Calculated properties

ωB97X-D3(BJ) run on gaseous Mg(SiH3)Cl⁺, doublet, cation of: chloro(silyl)magnesium finished: r(Mg-Si) = 3.086 Å, r(Mg-Cl) = 2.123 Å, Cl–Mg–Si valence angle = 179 °
ωB97X-D3(BJ) run on gaseous Mg(SiH3)2⁻, doublet, anion of: bis(silyl)magnesium finished: Mg–Si distance (center to ligand) = 2.650 Å, Si–Mg–Si interatomic angle = 116 °
PBE0-D3(BJ) run on gaseous Mg(SiMe3)2 finished: distance from the central Mg to the ligand Si atom = 2.616 Å, partial charge on the central Mg from IAO population analysis = 1.06 e, net Bader charge on the Mg center = 1.34 e